Simulation summary

Task: estimate the DFT-PBEsol result for the band of the rock of CH3 bonded to Mo (mixed with the Mo-C stretch of CH3 bonded to Mo; the lower in wavenumber of 2 such; one mode per cell) at the reacting site after the step O-MoCl4* + AlMe3 → O-MoMeCl3* + AlMe2Cl (earlier: MoCl5 binds at O-H and loses Cl as HCl) on Q³ α-cristobalite SiO2(101) surface (4.9 SiOH nm⁻²) (1.6 nm² cell) (remark: not checked against measurements; the product may have lower forms).
Answer: per-cell infrared absorption intensity for light polarized normal to the surface 3.8 km/mol

Task: estimate the r2SCAN+rVV10 result for the band of the Hf-O stretch of OH bonded to two Hf (mixed with the bend of OH bonded to two Hf; the higher in wavenumber of 2 such; one mode per cell) at the reacting site after the step O-H* + HfCl4 → O-HfCl3* + HCl on hydroxylated monoclinic HfO2(-111), with 2.3 terminal OH and 2.3 bridging OH per nm² (1.3 nm² cell) (remark: not checked against measurements; the product may have lower forms; less sure, as it couples to atoms that were held).
Answer: per-cell infrared absorption intensity for light polarized normal to the surface 0.2 km/mol

Q: What does r2SCAN+rVV10 give for the band of the bend of OH bonded to Ga and Mo (one mode per cell) at the reacting site before the step O-MoO2Cl* + H2O → O-MoO2(OH)* + HCl (earlier: MoO2Cl2 binds at O-H and loses Cl as HCl) on a-InGaZnO4 (6.9 OH/nm²) (1.2 nm² cell) (remark: not checked against measurements; one small patch, and a learned potential made the glass)?
A: The per-cell infrared absorption intensity for light polarized normal to the surface is 2.6 km/mol.

Task: estimate the DFT-PBEsol result for the band of the Si-N stretch of NH2 bonded to Hf and Si (4 modes per cell) at the reacting site after the step N-HfCl3* + N2H4 → N-HfCl2(NHNH2)* + HCl (earlier: HfCl4 binds at N-H and loses Cl as HCl) on β-Si3N4(0001) with 6.0 NH2/nm² and 6.0 NH/nm² (1.5 nm² cell) (remark: not checked against measurements; the product may have lower forms; rough, from few k-points).
Answer: total in-plane IR intensity per cell (both components added) 1000 km/mol

Task: estimate the r2SCAN+rVV10 result for the band of the symmetric C-H stretch of CH3 bonded to Si (3 modes per cell) at the reacting site after the step SiMe3(NMe2) → SiMe3* + NMe2* on bare monoclinic ZrO2(-111) (1.3 nm² cell) (remark: not checked against measurements; the product may have lower forms).
Answer: per-cell infrared absorption intensity for light polarized normal to the surface 0.6 km/mol

Task: estimate the rev-vdW-DF2 result for the band of the bend of SiH bonded to three Si (10 modes per cell) at the reacting site before the step Si-H* + Ir(acac)3 → Si-Ir(acac)2* + Hacac on dimerized Si(100) slab (2×1 reconstruction, one terminal H per dimer atom) (1.2 nm² cell) (remark: not checked against measurements).
Answer: per-cell infrared absorption intensity for light polarized normal to the surface 1.0 km/mol

Task: estimate the r2SCAN+rVV10 result for the band of the bend of OH bonded to Al and Hf (the lower in wavenumber of 2 such; one mode per cell) at the reacting site after the step O-H* + HfCl4 → O-HfCl3* + HCl on hydroxylated α-Al2O3(1-102) slab bearing 4.1 terminal and 4.1 bridged OH per square nanometer of surface (1.2 nm² cell) (remark: not checked against measurements; the product may have lower forms).
Answer: per-cell infrared absorption intensity for light polarized normal to the surface 55 km/mol

Q: What does r2SCAN+rVV10 give for the band of the symmetric N-C stretch of CH3 bonded to N (one mode per cell) at the reacting site before the step NMe2* → MeN=CH2* + H* (earlier: NMe2 is adsorbed alone) on bare Ru(0001) surface (1.0 nm² cell) (remark: not checked against measurements)?
A: The per-cell infrared absorption intensity for light polarized normal to the surface is 5.9 km/mol.